DFT results

bare Cu(111) versus methylated amorphous SiO2 (a model of SiOCH), with 2.8 Si-CH3 and 1.4 OH per nm², initial uptake of HfCl4 after the inhibitor bis(dimethylamino)dimethylsilane (100 Pa; a layer with a one-molecule gap in each cell wherever it stays, which leaves SiOCH with none), P_prec = 10 Pa
functional: transition-state theory on rev-vdW-DF2//r²SCAN+rVV10 (no better than guessing on published processes)
remark: this method missed its lab check on sticking probabilities; first steps on ideal surfaces, not a film's selectivity; one patch of a glass that a learned potential made; the limits are for a further step that takes 1 s or no time; the slab may have a lower form; this approach missed its lab check on selectivity
lower limit of the common logarithm of the Cu(111)-to-SiOCH uptake-rate ratio at 150 °C: -7.3
lower limit of the common logarithm of the Cu(111)-to-SiOCH uptake-rate ratio at 250 °C: -8.1
lower limit of the common logarithm of the Cu(111)-to-SiOCH uptake-rate ratio at 350 °C: -8.7
upper limit of log10 of the uptake rate on Cu(111) over that on SiOCH at 150 °C: 1.5
upper limit of log10 of the uptake rate on Cu(111) over that on SiOCH at 250 °C: 2.0
upper limit of log10 of the uptake rate on Cu(111) over that on SiOCH at 350 °C: 2.3